Simulation summary

Formula; Symmetry; System; Functional; Remark; Result
NbMnSr2O6; Fm-3m, #225; initialized in the I4/mmm phase; HSE; -; largest spin moment on one atom 3.800 μB
Ni3Sr4As; Pmm2, #25; in the Sr4Ni3P lattice; HISS+SOC; -; density of states within about 0.2 eV of the Fermi level 0.374 states/eV per atom
ordered Si0.5Ge0.375Sn0.125; Pmm2, #25; +4.5% (010) biaxial strain; GFN1-xTB (tight binding); -; volume 25.5 Å³ per atom
CuFe4Ta5; P4/mmm, #123; in the Hf5Fe4Cu lattice; HSEsol; -; magnetic moment 0.53 μB per atom
alpha-Sr2VO4; I4/mmm; -; GGA-PBEsol; -; "density of states within about 0.2 eV of the Fermi level 0.325 states/eV per atom; spin polarisation near the Fermi level 82.52 %; largest spin moment on one atom 0.588 μB"
CuH4WNTe4; I-4, #82; -; r2SCAN+D3(BJ); -; theoretical smallest direct gap 1.046 eV
Hf3CrAl2C2; P3m1; on the lattice of Ti3CrAl2C2; rSCAN; -; theoretical band gap 0.00 eV
PtW8; I4/mmm, #139; -; r2SCAN+rVV10; -; density of states within about 0.2 eV of the Fermi level 0.717 states/eV per atom
ordered Cu2GeTe0.5S0.5Se2; Cm, #8; -3% (010) biaxial strain; HSE12; -; theoretical smallest direct gap 1.343 eV
Co2Au2GaSb; P-6m2; -; SevenNet-l3i5 (machine-learned potential); without LO-TO splitting; highest zone-center phonon 196 cm⁻¹
CoIr2W; Amm2, #38; -; MS-B86bl; -; volume 13.5 Å³ per atom
V2TaZrO6; R3, #146; -; WC; -; magnetic moment 0.48 μB per atom